{"compound": "LaLuAl2O6", "space_group": "P4/mmm", "method": "rSCAN", "CBM effective mass [mₑ]": 0.54}
{"compound": "cubic perovskite caesium cadmium bromide", "space_group": "Pm-3m", "method": "SCAN", "CBM effective mass [mₑ]": 0.19}
{"compound": "Sc4HfZrO10", "space_group": "Amm2", "system": "-1.5% biaxial strain in the (001) plane", "method": "DFT (PBE)", "remark": "doubtful", "CBM effective mass [mₑ]": 2.40}
{"compound": "alpha-tungstic oxide", "space_group": "P4/nmm", "system": "-1.5% equibiaxial strain in (001)", "lab value": "unstrained WO3 (P21/c): electron mass 0.9 m_e (298 K, approximate value)", "method": "DFT-LDA", "remark": "doubtful", "CBM effective mass [mₑ]": 0.24}
{"compound": "Si2P2O", "space_group": "Cmc21", "method": "TPSS", "CBM effective mass [mₑ]": 0.46}
{"compound": "AlB3N4", "space_group": "Pmm2", "system": "at 2 GPa", "method": "GFN1-xTB (tight binding)", "CBM effective mass [mₑ]": 1.23}
{"compound": "lead zirconium oxide", "space_group": "Pm-3m", "system": "same cell size and shape as PbTiO3", "method": "DFT (PBEsol)", "CBM effective mass [mₑ]": 0.24}
{"compound": "cadmium pyrophosphate", "space_group": "C2/m", "method": "PW91", "CBM effective mass [mₑ]": 0.40}
{"compound": "CsCl-type cesium bromide", "system": "external pressure of 1 GPa", "method": "SCAN", "CBM effective mass [mₑ]": 0.52}
{"compound": "ordered Mg0.5Zn0.5Se", "space_group": "P3m1", "method": "r2SCAN meta-GGA", "CBM effective mass [mₑ]": 0.16}
{"compound": "SnSe", "system": "sheet, +1% biaxial strain in its plane", "method": "DFT (PBEsol)", "remark": "doubtful", "CBM effective mass [mₑ]": 0.16}
{"compound": "SnGeSi2O8", "space_group": "Immm", "method": "DFT (PBE)", "CBM effective mass [mₑ]": 0.27}
{"compound": "SrSnO2", "space_group": "P21/m", "system": "strained +0.75% in shear between [001] and [010]", "method": "DFT (PBE)", "CBM effective mass [mₑ]": 0.97}
{"compound": "CsRbZrF6", "space_group": "P-3m1", "system": "uniaxially strained by +0.75% along [1-100]", "method": "DFT (PBE)", "remark": "doubtful", "CBM effective mass [mₑ]": 3.71}
{"compound": "Ag2ScAlO4", "space_group": "P-3m1", "method": "revPBE", "CBM effective mass [mₑ]": 0.45}
{"compound": "Ga4Te2SeS", "space_group": "P3m1", "method": "PBE+D3(BJ)", "CBM effective mass [mₑ]": 0.14}
{"compound": "Zr3N2O3", "space_group": "Cmc21", "system": "-2.25% equibiaxial strain in (001)", "method": "DFT (PBE)", "CBM effective mass [mₑ]": 1.11}
{"compound": "KLaO2", "space_group": "R-3m", "system": "+2.4% biaxial strain in the (10-10) plane", "method": "TASK", "remark": "doubtful", "CBM effective mass [mₑ]": 0.93}
{"compound": "Al2B3N4P", "space_group": "Imm2", "system": "strained +1.12% in shear between [001] and [100]", "method": "PBE+D3", "CBM effective mass [mₑ]": 0.52}
{"compound": "SnSi2C3", "space_group": "Imm2", "method": "r2SCAN meta-GGA", "CBM effective mass [mₑ]": 0.29}
{"compound": "CdZn3SSe3", "space_group": "R3m", "method": "WC", "CBM effective mass [mₑ]": 0.10}
{"compound": "Y2Al3BN6", "space_group": "Cm", "system": "same cell size and shape as In2Al3BN6", "method": "GLLB-SC", "remark": "doubtful", "CBM effective mass [mₑ]": 0.64}
{"compound": "HfNbNO3", "space_group": "P21", "system": "-0.5% equibiaxial strain in (001)", "method": "DFT (PBEsol)", "remark": "doubtful", "CBM effective mass [mₑ]": 1.24}
{"compound": "MgZnGa4O8", "space_group": "F-43m", "method": "DFT-LDA", "CBM effective mass [mₑ]": 0.26}